Formula, Case, Functional, Remark, "Core-level O 1s binding energy (from the vacuum level of the adsorbate-free surface, calibrated to one measured line) [eV]", Core-level O 1s binding-energy shift (relative to the substrate's own line) [eV]
α-cristobalite SiO2(101) with 4.9 single silanols per nm², "O atom (in C5H13OSi; bonded to C and Si; accepting 2 H bonds from O) of the adsorbed product of the step O-SiMe2(NMe2)* + iPrOH → O-SiMe2(OiPr)* + HNMe2 (earlier: SiMe2(NMe2)2 binds at O-H and loses NMe2 as HNMe2), coverage 0.61 per nm²", PBEsol ΔSCF on r²SCAN+rVV10 geometries, "its lab check passed, but had no case like this; the product may have lower forms", 538.19, 0.25